Simulation summary

When barium silver phosphide (Ba₂AgP) [R-3m] is calculated with r2SCAN meta-GGA, the calculated density is 4.443 g/cc, the average nearest-neighbour interatomic distance is 3.294 angstrom, the length of lattice vector a is 4.711 angstrom, the lattice parameter c is 24.13 angstrom and the average nearest-neighbor distance at the 6-coordinate P site is 3.196 angstrom.

We ran DFT (PBEsol) on NbRuIrCu intermetallic [Pmmm] and found that its atomic volume is 13.9 Å³/atom.

We ran HSE06 hybrid DFT on Ca₂AuPd intermetallic [P4/mmm] and found that its ΔE_f is -0.75 eV/atom.

We ran PET-OMat-S+D3(BJ) (machine-learned potential) on Ca2SCl2 [P-3m1] and found that its elastic modulus C44 is 10.61 GPa and its polycrystalline Poisson's ratio ν (Hill average) is 0.255.

When As₂Cd₂Ge₂P₂PbSn [P1] (-1.6% equibiaxial strain in (100)) is calculated with HSE06 hybrid DFT, the elastic strain energy is 4.165 meV per atom and the direction-averaged in-plane stress σ_ip (positive for tension) is -1.749 GPa.

When C₆NbSi₄Ti [Pmm2] is calculated with r2SCAN meta-GGA, the average DOS within approximately ±0.4 eV of the Fermi level is 0.199 states/eV per atom.

When calcium aluminum sulfide (CaAl₂S₄) [P-42m] is calculated with MACE-MPA-0 (machine-learned potential), the atomic volume is 25.2 Å³/atom.

When Al₂Cu₂S₃Se [C2] is calculated with DFT (PBEsol), the wavenumber of the lowest-lying optical phonon at the Brillouin zone centre (negative if imaginary) is 72.49 cm⁻¹.

We ran rVV10 on hafnium zirconium bromide (HfZrBr₈) [P2] (remark: doubtful) and found that its m_e* is 4.67 m0.

When L21 AlCo₂Cr (+1% equibiaxial strain in (001)) is calculated with PBEsol+SOC, the average DOS within approximately ±0.2 eV of the Fermi level is 1.037 states/eV per atom, the highest spin moment of any atom is 1.521 μB and the magnitude of the largest atomic orbital magnetic moment is 0.016 μB.

We ran Stillinger-Weber (force field) on Cd5HgZn2Se8 [P3m1] (remark: without LO-TO splitting) and found that its highest optical phonon frequency at Γ is 314 cm⁻¹.

When Br₂Cl₄STl₂ [I4/mmm] is calculated with HSE06 hybrid DFT, the atomic volume is 28.9 Å³/atom.